DFT results

[r²SCAN] TiPt6Sn [P4/mmm], no spin: E_form = -0.7 eV atom⁻¹
[r²SCAN+D4] (1 0 0)-oriented monoclinic Li2Ag4Te3 surface [No. 13]: E_surf = 0.3 J/m2
[r²SCAN] (1 0 4)-oriented tetragonal BaPd2Sb2 surface [No. 129]: E_surf = 0.7 J/m2
[r²SCANh] anti-Ruddlesden-Popper Sr4Sb2O (remark: without LO-TO splitting): highest optical phonon frequency at Γ = 301 cm^-1
[r²SCAN with the gap of HSE06, with independent particles] tetragonal Ga2AlAs3 [No. 119]: highest principal refractive index n_max (1550 nm) = 3.17
[HSE06 with spin-orbit coupling where it matters, over all directions] monoclinic Ge2SeS [No. 11], carriers: electrons: effective mass of electrons = 0.14 m₀
[r²SCAN] orthorhombic FeB4: shear modulus = 206 GPa, elastic modulus (E) = 496 GPa
[perturbation theory (r²SCAN)] Ag2MgSnTe4 [I-4], temperature: 900, bands: hse06, carriers: electrons, doping: 19: electronic dielectric constant supplied to AMSET = 9.4